DFT results

formula; space group; case; method; frequency at 50% cumulative lattice thermal conductivity [1/cm]; frequency at 90% cumulative lattice thermal conductivity [1/cm]
β-WB; Cmcm; at 300 K; r2SCAN; 107; 168
VSe₅; #63; temperature: 300 K; r²SCAN+rVV10; 53; 116
KYCu₂O₄; #123; temperature: 600 K; r2SCAN; 89; 303
stannite-type CFTSe; -; temperature: 300 K; r2SCAN; 30; 71
HfVSi₂O₇; #5; temperature: 600 K; r²SCAN+U; 63; 250
sodium yttrium oxide (NaYO₂); #15; temperature: 300 K; r2SCAN; 69; 225
MnHfSb2O8; Cmmm; at 600 K; r²SCAN+U; 78; 237
CaFeSn₂O₆; #137; temperature: 300 K; r²SCAN+U; 61; 244
ZrCoAs; F-43m; at 600 K; r2SCAN; 129; 206
titanium oxybromide (TiOBr); #59; temperature: 600 K; r²SCAN+U+rVV10; 87; 492
NaCrGe₂O₆; #15; temperature: 300 K; r²SCAN+U; 69; 217
holmium oxysulfide (Ho₂O₂S); #164; temperature: 600 K; r2SCAN; 70; 153
BaMg₂Se₃; #71; temperature: 600 K; r²SCAN+rVV10; 52; 164
SrCaO2; R-3m; at 600 K; r2SCAN; 85; 255
ZnSnSbP; #24; temperature: 600 K; r²SCAN+rVV10; 40; 78
HgZnTe₂; #33; temperature: 300 K; r²SCAN+rVV10; 18; 76
DyCrTeO₆; #163; temperature: 600 K; r²SCAN+U; 71; 260
Li3Al(BO3)2; P-1; at 300 K; r2SCAN; 75; 227
CsYbSe2; P63/mmc; at 300 K; r²SCAN+rVV10; 42; 74
ZnCoSnO₄; #74; temperature: 600 K; r²SCAN+U; 61; 145
Ba₃HfV₂O₉; #5; temperature: 300 K; r²SCAN+U; 63; 205
MnGeSe3; P21/m; at 300 K; r²SCAN+rVV10; 45; 95
K4ZnAs2; R-3m; at 300 K; r²SCAN+rVV10; 35; 78
LuTiO3Cl; C2/m; at 600 K; r2SCAN; 58; 410